Computed values

When Nb segregant at the Σ11 (113)[1-10] STGB in fcc Ir (solute swapped for an Ir atom 2.3 Å from the plane of the boundary, one per 0.86 nm² of boundary area) is calculated with r²SCAN (remark: this method missed its lab check), the energy of the segregated solute minus that of the solute on a substitutional site in bulk Ir is -0.05 eV.